DFT results

1. Fe₄B₃ in C2/c, monoclinic, (001) slab, 3.7 Å thin film: r2SCAN (remark: doubtful: it includes the strain energy of another functional's geometry) surface energy 3.30 J m⁻²
2. Sn₃Si₅Ge₄ in P31m, trigonal: GFN1-xTB (tight binding) compression modulus 67 GPa
3. manganese antimonide in P6₃/mmc, hexagonal, (101̄0) slab, 10.3 Å thin film: vdW-DF2 work function Φ 4.62 eV
4. Ge₂Hf₃SiN₈ in Pm, monoclinic: PBE electron effective mass m* 0.42 m_e
5. NbTi₇C₄ in R3m, rhombohedral: PW91 (remark: doubtful: it includes the strain energy of another functional's geometry) enthalpy of formation -0.71 eV atom⁻¹
6. MoWN₂ in P3m1, trigonal, neutral tungsten vacancy defect (site 1 of 2), cell size N_atoms = 32: PBE density of states N(E) averaged over approximately E_F ± 0.4 eV 0.357 states/eV per atom
7. HfZrS4 in P2/m, sheet, 3 layers: MACE-MPA-0+D3(BJ) (machine-learned potential) energy of cleavage 0.41 J m⁻²
8. AlGaIn₂P₄ in Cm, monoclinic, silicon-on-indium substitution (site 1 of 2), ε_biaxial = -2%, strain plane (001) in the ordered-cell basis, Si doping level 25%: PBEsol a-axis lattice constant 13.00 Å, lattice constant b 3.918 Å, lattice parameter c 6.953 Å, mean distance between the dopant and its 4 nearest neighbours 2.320 Å, ΔV_atom/V_atom -1.623 %